r2SCAN meta-GGA gives cubic Ru₃NiSi₈ (Pm3̄m) (remark: doubtful: it includes the strain energy of another functional's geometry) a mixing enthalpy with respect to Fm3̄m NiSi₂ and Fm3̄m RuSi₂ of -48.52 meV per atom.